Simulation summary

orthorhombic Ru₃Rh₅ (space group Pmm2) was studied in r2SCAN, where its optical reflectivity R at 450 nm equals 74 %, its optical reflectivity R at 550 nm equals 74 %, its optical reflectivity R at 633 nm equals 73 % and its optical reflectivity R at 650 nm equals 73 %. orthorhombic FePt (space group Pmma) was studied in r2SCAN, where its Fe 3d contribution to N(EF) in states per eV per Fe atom equals 0.65 and its Pt 5d contribution to N(EF) in states per eV per Pt atom equals 0.17.